compound; case; theory; remark; shortest Zr–O bond length [Å]; longest Zr–O bond [Å]; surface–adsorbate Zr–C bond length [Å]
hydroxylated monoclinic ZrO2(-111), with 4.5 bridging OH per nm²; "surface Zr atom (bonded to 6 O, and to C of the adsorbate; 1.2 Å below the adsorbate-free surface's top heavy atom) beside intact adsorbed MgCp2, coverage 0.75 per nm²"; r2SCAN+rVV10; "partly dissociated, with a bond stretched by over 18%; a bond of the surface opens"; 2.05; 2.25; 2.68